ordered WS0.5Te1.5 [P-3m1, trigonal], Nb substitutional on W (next to 6 Te), Nb doping level: 25% | DFT-r2SCAN | calculated occupied-unoccupied gap: 0.000 eV
CdSn2O2Br2, N substitutional on O in a sheet, N doping level: 16.7% | DFT-HSE06 (remark: doubtful) | ionization potential (IP): 6.12 eV
Sc8BiSbSe6 [Cmmm, orthorhombic] | DFT-PBEsol | bulk modulus: 82 GPa
BaAg2Te2 [Pnma], (010) surface, 6.9 Å film | DFT-PBEsol | ionization potential (IP): 4.07 eV
BaPb4Te2S3 [Imm2, orthorhombic] | DFT-PBEsol | electron band mass: 0.21 m_0
Ca4AgAu2Bi [R-3m] | DFT-HSE06 | second-order elastic constant C33: 43.02 GPa | second-order elastic constant C44: 19.55 GPa | formation energy referenced to the R-3m phases of Ca4Ag3Bi and Ca4Au3Bi: -9.218 meV per atom | Poisson's ratio (Voigt–Reuss–Hill average): 0.305 | longitudinal acoustic velocity (polycrystalline average): 2.982 km/s | transverse sound velocity v_t of the polycrystalline aggregate: 1.579 km/s
Y6CSe3S2 [C2/m], (010) surface, 17.4 Å film | BEEF-vdW | density of states within about 0.2 eV of the Fermi energy: 0.541 states/eV per atom
KCrOsO6 [P312, trigonal], (11-20) face, 7.6 Å thick | HSEsol (remark: not the ground state; doubtful: this k-mesh is coarse for a metal) | E_vac − E_CBM: 5.66 eV